We ran LAK on r²SCAN geometries on an O vacancy holding one H (charge 0; with one electron trapped on metals) in amorphous In-Ga oxide (In:Ga = 1:5) (remark: not checked against measurements; a learned potential made the glass; such forms are almost never the stable ones; some sites may ionize in a larger cell; some sites aren't minima in HSE06; some sites have a separate and much higher structure than the next lower charge's) and found that its total In, Ga and H hyperfine broadening of the ESR signal (1σ), average of 25 sites is 231.8 mT, its rms width of the whole ESR spectrum from In, Ga and H hyperfine splittings (smallest of 25 sites) is 74.6 mT, its standard deviation σ of the entire electron paramagnetic resonance spectrum due to indium, gallium and hydrogen hyperfine splittings, largest of 25 sites is 676.6 mT and its standard deviation (1σ) across 25 sites of the overall rms ESR linewidth from In, Ga and H hyperfine coupling is 169.4 mT. When an O vacancy holding one H (charge 0; as H on metal; the missing O was bonded to 1 In and 3 Zn; nearest metals Zn at 1.8 Å, Zn at 1.9 Å, In at 2.1 Å, Zn at 2.3 Å and Zn at 3.4 Å) in reduced-density amorphous InGaZnO4 (ρ = 4.75 g cm⁻³) is calculated with LAK on r²SCAN geometries (remark: not checked against measurements; a learned potential made the glass; this form is never the stable one in HSE06), the rms width of the whole ESR spectrum from In, Ga and H hyperfine coupling is 10.3 mT, the rms EPR linewidth ΔB_rms (whole pattern, In, Ga and H hyperfine structure, top-contributing nucleus left out) is 6.8 mT and the participation ratio P of the spin distribution (~170-atom cell, whole cell = 1) is 0.045.